Calculated properties

initially bare Cu(100), after adsorbing 23.7 F per nm², 1.01 nm² cell / r2SCAN+rVV10 (remark: a rebuilt layer, which a real surface needn't reach; from a provisional projection) / average per-bond F–Cu ICOHP of introduced fluorine (coordinated by 3 Cu, at least one exceeding its height by more than 0.6 Å) -1.16 eV / average ICOBI(F–Cu) (added F bound to 3 Cu, one or more of which sit over 0.6 Å above it) 0.13